compound & space group & theory & density of states within about 0.4 eV of the Fermi level [states/eV per atom] \\
\hline
Ni$_5$Sb$_2$ & P-1 & DFT (PBEsol) & 0.746 \\